* amorphous In-Ga-Zn oxide (In:Ga:Zn = 4:1:1), Ga atom (bonded to 4 O; 3.78 Å from the defect) at interstitial H (charge -1; as H on metal; nearest metals Zn at 1.7 Å, Ga at 1.7 Å, Zn at 2.3 Å, Zn at 2.7 Å and Ga at 3.1 Å): HSE06 on r2SCAN geometries (remark: such values missed their lab check; a learned potential made the glass; usually not the lowest form at this charge) C_Q(⁷¹Ga) 19.8 MHz
* amorphous indium gallium zinc oxide with an atomic ratio of In:Ga:Zn = 5:1:3, O atom (bonded to 2 In and 1 Ga; 3.47 Å from the defect) at an O vacancy (charge +2; the missing O was bonded to 2 In and 2 Zn; nearest metals In at 2.4 Å, Zn at 2.5 Å, Zn at 2.5 Å, In at 2.7 Å and Zn at 3.0 Å): r²SCAN (remark: such values missed their lab check; a learned potential made the glass) nuclear quadrupole coupling constant C_Q of ¹⁷O 5.52 MHz, electric field gradient asymmetry parameter 0.45
* Ni5Al3 (space group Cmmm), 0.2 at.% excess Ni, with the a axis shorter than b: RPBE + transition-state theory with r2SCAN vibrations (remark: the same calculation in r2SCAN missed its lab check on diffusion in compounds; a lower path may exist) activation energy for net-transport (non-tracer) diffusion of whole formula units along the b axis at 300 °C 3.00 eV, log10[Df.u. (cm² s⁻¹)] for net mass transport, not tracer diffusion, at 100 °C, ∥ b -41.2, log10[Df.u. (cm² s⁻¹)] for net mass transport, not tracer diffusion, at 300 °C, ∥ b -27.2, log10[Df.u. (cm² s⁻¹)] for net mass transport, not tracer diffusion, at 400 °C, ∥ b -23.2
* SnCl4 on the bare CoSi2(111) surface, terminated by a complete Si-Co-Si trilayer, molecular adsorption, coverage 0.91 nm⁻²: r2SCAN+rVV10 (remark: partly dissociated, with a bond stretched by over 18%; at best metastable, as a reacted form is lower in r2SCAN+rVV10) shortest Sn-Si bond length between adsorbate and surface 2.63 Å, shortest Cl-Co bond length between adsorbate and surface 2.46 Å, shortest Cl-Si bond length between adsorbate and surface 2.26 Å, largest adsorption-induced change in Sn-Cl bond length 0.586 Å
* loss of one Br atom from adsorbed CH3Br to the surface, forming CH3* and Br*, on Al-terminated Al3Ti(110): harmonic transition-state theory on r2SCAN+rVV10//rev-vdW-DF2 (remark: the same calculation in rev-vdW-DF2 missed its lab check on barriers) log₁₀ of the forward rate constant kf (s⁻¹) at 200 °C 5.4, log₁₀ of the forward rate constant kf (s⁻¹) at 300 °C 6.7, log₁₀ of the forward rate constant kf (s⁻¹) at 400 °C 7.5, 300 °C reverse rate constant per site at unit coverages, log10(k/s⁻¹) -6.7, log10 of the reactive sticking probability at 300 °C -5.0
* Si–N scission by OH⁻(aq) in SiH2(NH2)-NHSiH3 (H-rich nitride/polysilazane cluster model), plus 3 explicit H2O, etchant conc. 1 M, proceeding associatively: PBE0-D3(BJ)/SMD//B3LYP-D4 (remark: this method missed its lab check; the change with temperature is unreliable; ωB97M-V's Si-N barriers are far below those from measured etch rates) log10 of the per-bond transition state theory rate in s⁻¹ at 80 °C in 1 M etchant 3.7
* amorphous InGaZnO4 of low density (5.24 g/cm³), O atom (neighbours Ga at 1.77 Å (which has 4 O), Zn at 1.96 Å (4 O), Zn at 1.99 Å (4 O); 3.01 Å from the defect) at an O vacancy holding one H (charge -1; as H on metal; the missing O was bonded to 2 Ga and 1 Zn; nearest metals Ga at 1.8 Å, Zn at 2.0 Å, Ga at 2.8 Å, Zn at 3.1 Å and Zn at 3.6 Å): HSE06 on r2SCAN geometries (remark: such values missed their lab check; a learned potential made the glass; it may ionize in a larger cell; metals trap two of the electrons, and in HSE06 such forms are almost never as stable as charge +1) nuclear quadrupole coupling constant C_Q of ¹⁷O -4.84 MHz, electric field gradient asymmetry parameter 0.85
* the aqueous cleavage of the Ga-P bond of Ga(OH)2(H2O)-PH2 (a cluster model of GaP) by water, 2 further explicit waters, in pure water, hydrolysis: r2SCAN-D4/SMD//B3LYP-D4 (remark: this method missed its lab check; includes the metal's uptake of water; the metal may hold too few waters) ΔG(separated reactants → reactant complex) at 25 °C -14.3 kJ/mol, ΔG(TS1) vs. separated reactants (H transfer, 25 °C) 39.3 kJ/mol, free energy of the intermediate with respect to the isolated reactants at 25 °C (bond unbroken, no new group on the metal center except water) 11.0 kJ/mol, free energy of the product complex with respect to the isolated reactants at 25 °C -12.8 kJ/mol
* Rh(111) with 25% of its top-layer atoms replaced by Ta: r2SCAN+rVV10 (remark: the slab's magnetism may be an artefact; the added element's arrangement is assumed) E_vac − EF 5.17 eV
* MgO(100)-supported Sn_6 cluster (bare support), before reaction with the surface: r2SCAN+rVV10 (remark: this method missed its lab check; the flat form isn't level) energy of the heaped or upright form less the flat-lying form -0.86 eV
* Cu(hfac)(vtms) adsorbed on Cu(111), hfac: hexafluoroacetylacetonate, vtms: vinyltrimethylsilane, SiC5H12: detailed balance with unit sticking on rev-vdW-DF2 (remark: this method missed its lab check on binding energies) common logarithm of the desorption rate coefficient k_des in s⁻¹ at 200 °C 5.1, common logarithm of the desorption rate coefficient k_des in s⁻¹ at 300 °C 7.3, common logarithm of the desorption rate coefficient k_des in s⁻¹ at 400 °C 8.7
* O interstitial in amorphous In-Ga-Zn-O (In:Ga:Zn = 2:1:2), at a site where it rests at charge 0 as a peroxide ion, with O bonded to Zn at 1.99 Å, Zn at 2.05 Å, and O bonded to Ga at 2.10 Å, In at 2.24 Å, Zn at 2.25 Å, Fermi level at the conduction band minimum, against ½O2: r²SCAN (remark: a learned potential made the glass; not checked against measurements, and a related check on crystals missed; one site in one model) defect formation energy E^f[X^q] for q = 0 0.64 eV, defect formation energy E^f[X^q] for q = -2 -0.49 eV
* gaseous CoCp(PH3), name: (cyclopentadienyl)(phosphine)cobalt: ωB97M-V//ωB97X-D3(BJ) Co(3d) character of the hole left by vertical ionisation 94 %, C(2p) character of the hole left by vertical ionisation 4 %, r_rms (ionized orbital, vertical ionization) 0.9 Å
* B-substituted wurtzite Al0.67Sc0.33N (8.33% cation-site substitution), biaxially strained (-3%) (0001) film, single Al28Sc16B4N48 SQS, coherent polarization reversal through the layered hexagonal phase: LDA (remark: the same calculation in r2SCAN+rVV10 missed its lab check; real films switch at far lower fields) ideal coercive field from the steepest point of the switching energy profile, forward 28.3 MV/cm, homogeneous-switching coercive field from the path's steepest slope, backward 27.0 MV/cm
* monoclinic (P21/c) ZrO2 with Er on 6.25% of the cation sites and compensating vacancies on 1.56% of the O sites, clamped to the polar phase's (111) plane at +2% biaxial strain, in its own lowest orientation, one quasi-random Zr30Er2O63 cell: PBEsol (remark: not checked against measurements) short lattice constant of the pseudocubic cell 4.987 Å, median of the three pseudocubic lattice parameters 5.139 Å, length of the longest pseudocubic cell edge 5.337 Å
* ordered Hf0.5Zr0.5O2 (space group P-1, No. 2), interstitial P atom (P_i), chemically ordered alloy: DD-RSH-CAM P–O nearest-neighbour bond length for charge +5 1.60 Å, P–O nearest-neighbour bond length for charge +3 1.56 Å, P–O nearest-neighbour bond length for charge +1 1.66 Å, P–O nearest-neighbour bond length for charge -1 1.72 Å, P–Zr nearest-neighbour bond length for charge -3 2.46 Å
* [RuF(OH)(H2O)4]^2+ + HF <=> [RuF2(H2O)4]^2+ + H2O (aqueous): ωB97M-V/SMD//B3LYP-D4 with no outer waters (remark: not checked against measurements, and ωB97M-V/SMD's mean absolute error on binding constants is 8.1 log units) log K at 25 °C 0.6, standard Gibbs free energy of reaction at 25 °C -3.3 kJ/mol
* amorphous Ga-Zn mixed oxide with a molar Ga-to-Zn ratio of 1:5, O atom (bonded to 1 Ga and 2 Zn; 3.79 Å from the defect) at interstitial H (charge -1; as H on metal; nearest metals Zn at 1.6 Å, Zn at 1.8 Å, Zn at 1.9 Å, Zn at 3.3 Å and Zn at 3.4 Å): HSE06 on r2SCAN geometries (remark: such values missed their lab check; a learned potential made the glass; usually not the lowest form at this charge) nuclear quadrupole coupling constant C_Q of ¹⁷O 5.53 MHz
* gaseous SnH3(OH), name: trihydrido(hydroxo)tin: binary-encounter-Bethe (BEB) theory on Hartree-Fock orbitals with an ωB97M-V threshold (remark: not checked against measurements) total electron-impact ionization cross section at 12 eV 0.144 Å², total electron-impact ionization cross section at 15 eV 0.912 Å², total electron-impact ionization cross section at 20 eV 2.46 Å², total electron-impact ionization cross section at 30 eV 4.68 Å², total electron-impact ionization cross section at 50 eV 6.31 Å², total electron-impact ionization cross section at 70 eV 6.61 Å²
* rutile TiO2, (111) film at +0.5% biaxial strain, space group C2, the ideal rutile cell's axes a ≤ b: PBEsol (remark: the same calculation in r2SCAN+rVV10 missed its lab check; its symmetry isn't settled; r2SCAN+rVV10 missed a lab check of how strain shifts anatase's soft mode; undoped rutile TiO2 comes out much too soft) frequency of the soft mode polarized along a 88 cm⁻¹, b-axis soft-mode frequency 88 cm⁻¹, soft-mode frequency along the c axis 72 cm⁻¹, soft-mode fraction of the ionic dielectric tensor component ε_ion,aa 0.12, soft-mode fraction of the ionic dielectric tensor component ε_ion,bb 0.12, relative contribution of the soft mode to the lattice dielectric constant along c 0.61
* selenium–ruthenium neutral-atom pair in isolation, energy: CM frame, scattering: classical, potential: repulsive part, state: lowest found: scalar-relativistic r2SCAN (remark: not checked against measurements) momentum-transport cross section for collisions at 100 eV 4.44 Å², momentum-transport cross section for collisions at 300 eV 2.89 Å², momentum-transport cross section for collisions at 1000 eV 1.56 Å², momentum-transport cross section for collisions at 3000 eV 0.829 Å²
* titanium boride Ti3B4 (space group Immm, No. 71): RPBE + Boltzmann transport (remark: the same calculation in r2SCAN missed its lab check) ρph along the a axis at 295 K 8.84 micro-ohm cm, phonon-limited electrical resistivity along b at 295 K 17.8 micro-ohm cm, phonon-limited electrical resistivity along c at 295 K 19.9 micro-ohm cm, average electrical resistivity over crystal directions at 295 K, phonon scattering only 13.7 micro-ohm cm
* indium phosphide InP, C replacing In (C_In): HSE06 (remark: this method missed its lab check on levels) zero-phonon transition energy for hole capture by the q = 0 defect 1.03 eV
* adsorbed MoOCl on silicon-terminated MoSi2(10-11) (hexagonal polymorph): rev-vdW-DF2 (remark: this method missed its lab check) E_ads (negative if bound) -5.46 eV, formation energy (reference phases: Mo(s), HCl(g), H2O(g), H2(g)) -2.01 eV
* gaseous SnH3(vinyl), name: trihydrido(vinyl)tin: r2SCAN-D4//ωB97X-D3(BJ) (remark: not checked against measurements; the ion is at best metastable) adiabatic EA -0.27 eV, anion vertical detachment energy 0.97 eV
* gas-phase dissociative ionization e⁻ + Ru(chd)(CO)2 → Ru(CO)2⁺ + chd + 2 e⁻, chd: 1,3-cyclohexadiene: B2GP-PLYP-D3(BJ)//ωB97X-D3(BJ) (remark: not checked against measurements) reaction threshold energy from thermochemistry at 0 K 10.73 eV
* bare α-quartz SiO2(0001), closed by siloxane bridges, etch step (*O)4Si + HF(g) + H2O(g) → (*O)3SiF + *OH + H2O(g) (HF breaking the Si-O back bond, with H2O as the proton's relay), periodic slab with a lateral area of 1.44 nm²: rev-vdW-DF2//r2SCAN+rVV10 (remark: not checked against measurements) coadsorption energy E_coads of both reactant molecules (negative = bound) -0.75 eV, net energy change from separated reactants to separated products at the best site located -1.07 eV
* gaseous CF3CH2CHF2, name: 1,1,1,3,3-pentafluoropropane: binary-encounter-Bethe (BEB) theory on Hartree-Fock orbitals with an ωB97M-V threshold (remark: not checked against measurements; its ionization threshold is unsure) total electron-impact ionization cross section at 15 eV 0.101 Å², total electron-impact ionization cross section at 20 eV 0.806 Å², total electron-impact ionization cross section at 30 eV 3.65 Å², total electron-impact ionization cross section at 50 eV 7.26 Å², total electron-impact ionization cross section at 70 eV 8.88 Å², total electron-impact ionization cross section at 100 eV 9.69 Å²
* rhodium silicide RhSi (space group Pnma, No. 62), native Si interstitial (Si_i): r2SCAN + defect scattering theory (remark: not checked against measurements; only the initial slope, as a whole at.% may add far less; may not be converged with the cell's size; may depend on the cell's size) isotropic average of the dilute-limit defect resistivity per at.% 197 μΩ cm per at.%, a-axis residual resistivity per atomic percent in the dilute limit 406 μΩ cm per at.%, residual resistivity increase per at.% of defects along [010], dilute limit 60.6 μΩ cm per at.%, c-axis residual resistivity per atomic percent in the dilute limit 125 μΩ cm per at.%
* barium nickel phosphide BaNi2P2 (space group I4/mmm, No. 139), geometry optimized at the r²SCAN level: HSE06 + Boltzmann transport with a constant mean free path (remark: the same calculation in r2SCAN missed its lab check; so anisotropic that a polycrystal's value can lie far from the mean) Hall carrier concentration nH at 295 K (from the magnitude of the mean RH) 8.76 ×10²² cm⁻³, Hall mobility per nm of mean free path at 295 K 0.644 cm²/Vs
* amorphous In-Ga mixed oxide with a molar In-to-Ga ratio of 1:1, Ga atom (bonded to 4 O; 2.42 Å from the defect) at an O vacancy holding two H (charge +2; as one H on metal and a hydroxyl; the missing O was bonded to 1 In and 2 Ga; nearest metals Ga at 1.8 Å, Ga at 1.9 Å, In at 2.4 Å, Ga at 3.4 Å and In at 3.8 Å): r²SCAN (remark: such values missed their lab check; a learned potential made the glass) C_Q(⁷¹Ga) -24.0 MHz, electric field gradient asymmetry parameter 0.68
* chlorinated monoclinic HfO2(-111), with 9.2 Cl per nm², ligand transfer Cl* + CH3COOH → CH3COO* + HCl, which hands CH3COO to a top Hf atom (originally bonded to 4 O and 3 Cl), 1.31 nm² cell: rev-vdW-DF2//r2SCAN+rVV10 (remark: r2SCAN+rVV10 missed its lab check on barriers; a far lower form of the product probably exists; includes the strain of a crowded layer) reverse activation barrier relative to the adsorbed products 0.79 eV